Experiment gives W2Zr (Fd-3m) a density of 14.31 g/cm³ (Cu2Mg type) and a = 7.63 Å (C15). GGA-PBEsol gives W2Zr [Fd-3m] a D_calc of 14.00 g/cc, an average nearest-neighbor distance of 2.834 angstrom, a cell length a of 7.579 angstrom and an average distance from the W site to its 6 nearest neighbors of 2.680 angstrom.